Calculated properties

magnesite (MgCO3) in R-3c, neutral C interstitial, 30-atom cell / DFT (r2SCAN) / theoretical occupied-unoccupied gap 2.432 eV